First-principles data

With r2SCAN+rVV10 shifted to the HSE06 gap, we obtain for K2Mg2AsP [P4mm] a calculated onset–gap separation (E_onset − E_gap) of 0.09 eV, an energy at which direct absorption first reaches 10 per micrometre of 3.27 eV, a coefficient of direct absorption for 589 nm light of 0.00 per μm and a η_max of an ideal 0.5 μm thick solar cell (direct transitions only) of 14.1 %. Calculations on LaRh2GeBi [P4/nmm] with DFT (r2SCAN) yield a per-atom electron population of the occupied Bi(6p) states of 3.2 and a barycentre of the filled part of the Bi 6p band referenced to the Fermi energy of -3.63 eV. With r2SCAN+U, we obtain for Rb4PuO5 [I4] a net magnetic moment μ of 0.00 μB/atom. With r2SCAN+rVV10, we obtain for CaY2Sb2 [P4/mbm] an electric field gradient (EFG) Vzz at antimony nuclei of 0.65 ×10²¹ V/m², a Sb-site field-gradient asymmetry parameter of 0.09, an absolute value of the nuclear quadrupole coupling constant of antimony of 8.55 MHz and a highest Sb NQR frequency of 2.56 MHz. With DFT (r2SCAN), we obtain for Rh6Zn5As [Immm] a reflectance at 450 nm of 51 %, a reflectance at 550 nm of 53 %, a reflectance at 633 nm of 51 % and a reflectance at 650 nm of 50 %. With DFT (r2SCAN), we obtain for CaPt2Ga [R-3m] a reflectance at 450 nm of 54 %, a reflectance at 550 nm of 57 %, a reflectance at 633 nm of 61 % and a reflectance at 650 nm of 61 %. Calculations on Tl2SrPbO6 [R3] with DFT (r2SCAN) yield an average volume per atom of 15.1 Å3/atom. Calculations on Sr4N2AtBr [R-3m] with r2SCAN+rVV10 yield a shortest Sr–N distance of 2.64 Å, a shortest Sr–Br distance of 3.24 Å and a shortest Sr–At distance of 3.50 Å. With r2SCAN+rVV10, we obtain for Rb2SrYbAs2 [P-4m2] an occupied As 4s band centre relative to the VBM of -10.33 eV, a per-atom electron population of the occupied As(4p) states of 4.5 and an occupied As 4p band centre relative to the VBM of -2.24 eV. Calculations on KSrI2Br [Cmcm] with r2SCAN+rVV10 yield a shortest Sr–Br distance of 3.03 Å, a shortest Sr–I distance of 3.27 Å and a shortest K–Br distance of 3.30 Å. With r2SCAN shifted to the HSE06 gap + SOC, we obtain for Cs2PoF6 [P-3m1] a refractive index n (λ → ∞) of 1.63, an ε_inf of 2.65, a real refractive index (589 nm) of 1.65, a zero-frequency electronic birefringence Δn(0) of 0.024, a birefringence Δn at 589 nm of 0.024 and a V-number of 34. With DFT (r2SCAN), we obtain for KNaCd3O4 [Cm] a mean Bader basin volume V_Bader of K of 20.3 Å^3, a mean Bader basin volume V_Bader of Na of 8.6 Å^3, a mean Bader basin volume V_Bader of Cd of 18.4 Å^3 and a mean Bader basin volume V_Bader of O of 16.6 Å^3.